Computed values

Calculations on an O atom (bonded to 1 In and 2 Ga; 3.39 Å from the defect) at interstitial H (charge -1; as H on metal; nearest metals Ga at 1.6 Å, Zn at 2.5 Å, Zn at 2.8 Å, Ga at 3.1 Å and Ga at 3.2 Å) in amorphous phase of InGaZnO4 (270 K/ps quench) with HSE06 on r2SCAN geometries (remark: such values missed their lab check; a learned potential made the glass; usually not the lowest form at this charge) yield a C_Q (e²qQ/h) of ¹⁷O of 5.05 MHz.